First-principles data

reaction MoO2(acac)2* → MoO2(CH3C(O)CC(CH3)O)(acac)* + H* on Mo(110) precovered with 14.3 Zn per nm², 1.75 nm² cell, acac: acetylacetonate by rev-vdW-DF2 (remark: this method missed its lab check on clean surfaces' barriers; it binds differently on the clean surface) => coverage-induced shift of the transition-state energy from its clean-surface value, both relative to the gas phase 5.80 eV
reaction Ru(CH2CHCHCH2)(PhEt)* → Ru(CH2CHCCH2)(PhEt)* + H* on Ru(10-15) precovered with 11.8 H per nm², 1.69 nm² cell, PhEt: ethylbenzene by r²SCAN+rVV10//rev-vdW-DF2 (remark: the same calculation in rev-vdW-DF2 missed its lab check on clean surfaces' barriers; it binds differently on the clean surface) => coverage-induced shift of the transition-state energy from its clean-surface value, both relative to the gas phase 1.69 eV
the reaction Rh(hfac)(CO)2* → Rh(hfac)(CO)* + CO* on Rh(211) precovered with 11.2 B per nm², 1.78 nm² cell, hfac: hexafluoroacetylacetonate by optB88-vdW//rev-vdW-DF2 (remark: the same calculation in rev-vdW-DF2 missed its lab check on clean surfaces' barriers; it binds differently on the clean surface) => coverage-induced shift of the transition-state energy from its clean-surface value, both relative to the gas phase 0.60 eV
the reaction Ni(tmeda)Cl2* → NiCl2* + tmeda* on Al/Ni-terminated NiAl(110) precovered with 11.0 H per nm², 1.64 nm² cell, tmeda: tetramethylethylenediamine by RPBE//rev-vdW-DF2 (remark: the clean surface's value is doubtful; only an estimate, as no saddle converged; may be bound too weakly, as this method favours another spin; it binds differently on the clean surface) => coverage-induced shift of the transition-state energy from its clean-surface value, both relative to the gas phase 0.00 eV